Calculated properties

WC predicts that neutral antisite Y on the Te sublattice in CaSeTeY (space group R3m) (28-atom supercell, elemental reference states) (remark: doubtful: it includes the strain energy of another functional's geometry) has a ΔEf of 6.13 eV.

DFT (LDA) predicts that a neutral Se self-interstitial in Cd₅Se₂Te₆Zn₃ (space group R3m) (48-atom supercell, elemental reference states) (remark: doubtful: it includes the strain energy of another functional's geometry) has a ΔEf of 0.47 eV.

r²SCAN+rVV10 gives a neutral Sn-on-Ge antisite in SnGe2N4 (space group I-42d) (28-atom cell, from the pure elements) a ΔEf of 0.91 eV.

DFT (LDA) gives a neutral Ge self-interstitial in ClFGe (space group P1) (36-atom supercell, elemental reference states) (remark: doubtful: it includes the strain energy of another functional's geometry) a ΔEf of 1.42 eV.

DFT-HSE06 gives neutral antisite Cu on the Co sublattice in Ag₃Co₂CuSn₂ (space group R3̄m) (32-atom supercell, elemental reference states) (remark: doubtful: it includes the strain energy of another functional's geometry) a ΔEf of 0.19 eV.

r²SCAN-L predicts that a neutral Ni-site vacancy in AuNi₄Ti (space group F4̄3m) (24-atom supercell, elemental reference states) (remark: doubtful: it includes the strain energy of another functional's geometry) has a ΔEf of 1.15 eV.

r²SCAN+D3(BJ)-ATM+SOC gives a neutral Ga-on-La antisite in La4AgGa (space group P4/mcc) (24-atom cell, from the pure elements) a ΔEf of -0.19 eV.

DFT-PBEsol gives a neutral F interstitial in Zn5SSe3Te (space group Cm) (30-atom cell, from the pure elements) a ΔEf of -2.06 eV.

DFT-HSE06 predicts that a neutral Se-site vacancy (site 1 of 7) in Cd₈SSe₇ (space group P3m1) (48-atom supercell, elemental reference states) (remark: doubtful: it includes the strain energy of another functional's geometry) has a ΔEf of 3.11 eV.

PET-OMat-S (machine-learned potential) gives a neutral Co self-interstitial in Ba₃Co₄Ge₄ (space group I4̄3m) (33-atom supercell, elemental reference states) a ΔEf of 2.33 eV.

PET-OMat-S (machine-learned potential) gives a neutral In self-interstitial in Au₃In₄La (space group P4/mmm) (32-atom supercell, elemental reference states) a ΔEf of 1.08 eV.

DFT-HSE06 predicts that a neutral Se-site vacancy in Se₂Te₃Y₆ (space group C2/m) (33-atom supercell, elemental reference states) (remark: doubtful: it includes the strain energy of another functional's geometry) has a ΔEf of 4.52 eV.

SCAN gives a neutral Li interstitial in HfSn2SiO8 (space group Immm) (24-atom cell, from the pure elements) (remark: doubtful: it includes the strain energy of another functional's geometry) a ΔEf of 3.18 eV.

DFT-r2SCAN gives a neutral Zn-on-La antisite (site 1 of 2) in La3ZnO6 (space group Cmc21) (40-atom cell, from the pure elements) a ΔEf of 9.25 eV.

HSE06+D3(BJ) predicts that a neutral S-site vacancy (next to 2 Nb and 1 Ta) in MoNbS₈Ta₂ (space group Pmm2) (24-atom supercell, elemental reference states) (remark: doubtful: it includes the strain energy of another functional's geometry) has a ΔEf of 2.98 eV.

r²SCAN+D4 gives a neutral Se-site vacancy (site 1 of 2) in SSeZn₂ (space group Pmc2₁) (32-atom supercell, elemental reference states) a ΔEf of 3.63 eV.

PET-OMAD-S (machine-learned potential) gives a neutral Sn-on-Ge antisite (site 4 of 4) in SnSi3Ge4 (space group Fmm2) (32-atom cell, from the pure elements) a ΔEf of 0.43 eV.

DFT-HSE06 gives a neutral vacancy (site 2 of 2) in Mn (space group P6₃/mmc) (36-atom supercell, elemental reference states) (remark: doubtful: it includes the strain energy of another functional's geometry) a ΔEf of 2.75 eV.

DFT (LDA) predicts that a neutral La self-interstitial in La₂MgRh₄Si₃ (space group P4̄m2) (30-atom supercell, elemental reference states) (remark: doubtful: it includes the strain energy of another functional's geometry) has a ΔEf of 2.24 eV.

vdW-DF predicts that a neutral P self-interstitial in As₄GaIn₇P₄ (space group R3m) (48-atom supercell, elemental reference states) (remark: doubtful: it includes the strain energy of another functional's geometry) has a ΔEf of 3.33 eV.

DFT-PBEsol predicts that a neutral Au-site vacancy (next to 1 Zn) in Au₂Ba₆PtZn (space group R3) (30-atom supercell, elemental reference states) has a ΔEf of 1.36 eV.

DFT-PBEsol gives a neutral Sr vacancy in Sr3AlO (space group Pm-3m) (40-atom cell, from the pure elements) (remark: doubtful) a ΔEf of 1.73 eV.

r²SCAN+rVV10 gives a neutral Ga-site vacancy in As₅Ga₂In₄P (space group C2) (36-atom supercell, elemental reference states) (remark: doubtful) a ΔEf of 3.68 eV.

rev-vdW-DF2 predicts that a neutral C-on-Ge antisite (site 1 of 2) in SnSi4C3Ge2 (space group P3m1) (30-atom cell, from the pure elements) (remark: doubtful: it includes the strain energy of another functional's geometry) has a ΔEf of -1.44 eV.